Compound & Space group & Functional & Log moment slope with log volume & Hydrostatic bulk modulus [GPa] \\
\hline
LaScMgZn & P4mm, tetragonal & r2SCAN & 4.33 & 48.0 \\
Sc$_{2}$Te & I4/mmm, tetragonal & r2SCAN & 1.61 & 74.5 \\
FeTe$_{3}$O$_{7}$Cl & P2$_{1}$/c, monoclinic & r2SCAN+U+rVV10 & 0.03 & 38.0 \\
Ti$_{2}$Mn$_{2}$Sn & Cmmm, orthorhombic & r2SCAN & 1.28 & 68.6 \\
Ti$_{4}$VFe & C2/m, monoclinic & r2SCAN & 3.90 & 114 \\
SrCo$_{2}$Si & R$\bar{3}$m, rhombohedral & r2SCAN & 0.65 & 79.2 \\
BaCo$_{2}$Ge$_{2}$ & Fddd, orthorhombic & r2SCAN & 3.09 & 74.6 \\
ZrCo$_{6}$Ga$_{6}$ & Immm, orthorhombic & r2SCAN & 0.79 & 151 \\
Ba$_{3}$Sr$_{2}$Bi$_{3}$ & P6$_{3}$/mcm, hexagonal & r2SCAN+rVV10 & 0.02 & 27.2 \\
Ti3Ni2Pd & P4/mmm & r2SCAN & 2.36 & 156 \\
LaMnAgGe$_{2}$ & I$\bar{4}$m2, tetragonal & r2SCAN & 0.31 & 85.8 \\
Ca$_{3}$Ni$_{2}$O$_{6}$ & I4/mmm, tetragonal & r2SCAN+U & 1.27 & 131 \\
SrCuMnS3 & P21/m & r2SCAN & 0.44 & 52.3 \\
pyrite-type IrO$_{2}$ & - & r2SCAN & 3.32 & 319 \\
La5Sn2O12 & C2/m & r2SCAN & 0.26 & 132 \\
ZrMnAl$_{5}$ & P4/mmm, tetragonal & r2SCAN & 1.85 & 99.8 \\
Zn$_{4}$CrSe$_{5}$ & Cm, monoclinic & r2SCAN & 0.17 & 63.0 \\
MgNb$_{4}$Ru$_{5}$ & P4/mmm, tetragonal & r2SCAN & 7.13 & 197 \\
Sc2MnZn & P4/mmm & r2SCAN & 0.57 & 69.7 \\
ZrCrGe & P$\bar{6}$2m, hexagonal & r2SCAN & 1.43 & 127 \\
Hf2Fe3Al & P63/mmc & r2SCAN & 1.50 & 143 \\
Mn2AsO6 & P42/mnm & r2SCAN+U & 0.34 & 209 \\
Ba$_{2}$HfVS$_{6}$ & Fm$\bar{3}$m, cubic & r2SCAN & 2.79 & 77.4 \\
VCo$_{6}$Ga & P4/mmm, tetragonal & r2SCAN & 1.72 & 142 \\